- stibioclaudetite (SbAsO3) (#14): PBE+D3(BJ) average distance between Sb and its 3 nearest neighbours 2.046 Å